{"formula": "ZrIr2Li", "sg": "P4/mmm", "case": "on the lattice of ZrIr2Zn", "xc": "DFT-HSE06", "density of states N(E) averaged over approximately EF ± 0.2 eV [states/eV per atom]": 0.455}